DFT results

When Hg1 Pb4 Pt1 (space group I422) is calculated with PET-OMat-S (machine-learned potential), the V/N is 27.3 A^3/atom. When a sheet of Janus PtSSe (space group P3m1) (4 layers) is calculated with PBE (remark: doubtful), the density of states within about 0.2 eV of the Fermi energy is 0.143 states/eV per atom. We ran PBE+U on a (001)-oriented As1 Fe1 S1 surface (space group P21/c) (slab thickness = 5.3 Å) (remark: doubtful: it includes the strain energy of another functional's geometry) and found that its surface energy is 0.87 J/m². We ran HSE06@PBE on a free-standing 2D crystal of ordered InSe0.5S0.5 (space group R3m) (layer number N = 1) (remark: doubtful) and found that its electron affinity is 4.33 eV. We ran rSCAN on Al8 Cu2 Ir1 Pt1 (space group P422) (remark: doubtful: it includes the strain energy of another functional's geometry) and found that its formation enthalpy is -0.47 eV per atom. When a (001)-oriented rock-salt ScN surface (space group Fm-3m) (slab thickness = 11.3 Å) is calculated with LDA, the surface energy is 1.51 J/m². We ran r2SCAN on a (100)-oriented Si2 Zr3 surface (space group P4/mbm) (slab thickness = 3.6 Å) and found that its density of states within about 0.2 eV of the Fermi energy is 1.106 states/eV per atom. When Co2 Sc1 (space group Fd-3m) is calculated with PBE, the unit-cell edge length a is 6.901 Å. In the lab, it shows a = 6.928 Å (MgCu2 type).